Calculated properties

tetragonal Cs$_2$SeBr$_4$Cl$_2$ in #139
functional: r2SCAN+rVV10 shifted to the HSE06 gap
long-wavelength refractive index: 2.22
optical dielectric constant: 4.92
589 nm refractive index: 2.44
long-wavelength birefringence: 0.198
optical anisotropy Δn (589 nm): 0.334
E$_{onset}$ (direct absorption, α = 1/μm): 2.92 eV